Calculated properties

compound & symmetry & method & remark & formation energy from the elements [eV atom⁻¹] \\
\hline
CsTaF6 & R-3m & DFT (PBEsol) & - & -3.24 \\
Cd6Hg2S7Se & P3m1 & WC & doubtful: it includes the strain energy of another functional's geometry & -0.55 \\
CsTaAs2O8 & C2/m & DFT-LDA & - & -2.08 \\
VSCl & C2/m & DFT-LDA & doubtful: it includes the strain energy of another functional's geometry & -1.30 \\
calcium aluminum antimonide (CaAl2Sb2) & R-3m & r2SCAN meta-GGA & - & -0.53 \\
calcium titanium nitride (CaTiN2) & Pmmn & RPA@r²SCAN & - & -1.45 \\
Nb2PtLi3 & Pmm2 & r2SCAN meta-GGA & - & 0.12 \\
C6H21AlN3P & Cc & DFT-LDA & doubtful: it includes the strain energy of another functional's geometry & -0.22 \\